Crystal, Symmetry, System, Theory, Remark, Work function [eV]
Fe3N2(100), Pnma, film thickness 8.5 Å, HSE06, doubtful, 3.5
PtWNb6(100), I4/mmm, film thickness 6.9 Å, HSE06, -, 4.4
Zn6AgAu8, -, "(0001) thin film, slab thickness of about 11 Å, indexed in the ordered cell, Au atoms nearest the surface replaced with Ni", HSE06, "doubtful: the k-mesh, or the interpolation on it, may be too coarse", 4.4
Sc3Ru2NiSn3, -, "(10-10) film, about 13 Å thick (on the ordered crystal's own axes), with Hf for the outermost Sc", MGGAC, -, 4.3
Sn2NiMg(100), Cmmm, film thickness 11.5 Å, r²SCAN+rVV10, -, 4.2
Ga2AuPt, -, "(110) thin film, thickness t ≈ 9 Å (ordered-cell indices)", HSEsol, -, 4.3
SnNi2Pu2(100), P4/mbm, film thickness 3.5 Å, r²SCAN, not the ground state, 2.7
Pd6Cu2Ge, C2/m, "(001) surface, 15.4 Å film", HISS, -, 4.5
Sc3CAs(100), Cmcm, film thickness 7.1 Å, vdW-DF2, -, 2.8
Au2GaTe3, Cc, "(010) surface, 13.1 Å film", r²SCAN, -, 5.1
Mo6Ta5Zr(001), Immm, film thickness 13.6 Å, HSE06, -, 4.8
Hf5Ru4Co, P4/mmm, "(110) surface, 4.5 Å film", HSE06, -, 4.1